Calculated properties

At the DFT-PBEsol level, the band of the antisymmetric Al-C stretch of CH3 bonded to two Al (mixed with the symmetric Al-C stretch of CH3 bonded to Al; one mode per cell) at the reacting site after the step O-SiMe3* + Al2Me6 → O-Al2Me5* + SiMe4 (earlier: SiMe3(NMe2) binds at O-H and loses NMe2 as HNMe2) on α-cristobalite SiO2(101) with 4.9 single silanols per nm² (1.6 nm² cell) (remark: such values missed their lab check in r2SCAN+rVV10; the product may have lower forms) shows a harmonic normal-mode frequency of 518 cm-1.